We ran r²SCAN on Si substituting for C in Mo2GaC (space group R3m) (1 in 7) and found that its lattice constant a is 3.083 Å, its lattice constant c is 19.79 Å, its mean distance from the doped site to its 6 nearest neighbours is 2.327 Å and its change in volume per atom is 3.258 %.